Computed values

compound	symmetry	case	functional	remark	result
MgIn2Se4	I-42m	-	r²SCAN	-	lowest zone-center optical phonon frequency (negative if imaginary) 65.26 cm^-1; mean high-frequency relative permittivity 5.950; long-wavelength refractive index n$_{∞}$ averaged over polarisation directions 2.439
CaZn3O4	Amm2	-	GGA-PBEsol	-	lowest zone-center optical phonon frequency (negative if imaginary) 47.02 cm^-1
In$_{2}$GaPAs$_{2}$	P3m1	-	PET-OMat-S (machine-learned potential)	-	lowest zone-center optical phonon frequency (negative if imaginary) 40.94 cm^-1; directionally averaged lattice thermal conductivity κ$_{L}$ at 300 K 16.72 W m⁻¹ K⁻¹; lattice contribution to the thermal conductivity normal to the c axis at 300 K 17.30 W m⁻¹ K⁻¹; lattice thermal conductivity parallel to c (300 K) 15.56 W m⁻¹ K⁻¹; average lattice thermal conductivity of the isotopically pure crystal at 300 K 16.81 W m⁻¹ K⁻¹
scandium dioxide	P-1	-	r²SCAN	-	lowest zone-center optical phonon frequency (negative if imaginary) 97.73 cm^-1
CaSnS$_{3}$	R-3c	-	GGA-PBEsol	-	lowest zone-center optical phonon frequency (negative if imaginary) -133.0 cm^-1
YPb$_{2}$	Cmcm	(100) biaxial strain, ε = -0.75%	GGA-PBEsol	-	lowest zone-center optical phonon frequency (negative if imaginary) 38.14 cm^-1
Na$_{2}$TiTeO$_{6}$	R3	(0001)-plane biaxial strain: -2.4%, cell clamped out of plane	GGA-PBEsol	-	lowest zone-center optical phonon frequency (negative if imaginary) 161.5 cm^-1
Sn$_{4}$GePb$_{3}$	Pmm2	-	r²SCAN	-	lowest zone-center optical phonon frequency (negative if imaginary) 16.91 cm^-1
barium zinc oxide	Cmcm	at p = 8 GPa	HSE	doubtful: differences from other cells or methods may come from unequal k-meshes, smearings or other settings	lowest zone-center optical phonon frequency (negative if imaginary) 91.18 cm^-1
NiIr$_{3}$	Pm-3m	-	HSE	doubtful	lowest zone-center optical phonon frequency (negative if imaginary) 127.3 cm^-1
Na$_{4}$Au$_{2}$PSb	Amm2	-	GGA-PBEsol	-	lowest zone-center optical phonon frequency (negative if imaginary) 45.37 cm^-1
Hf$_{4}$NiAl	I422	-	HSE	-	lowest zone-center optical phonon frequency (negative if imaginary) 22.58 cm^-1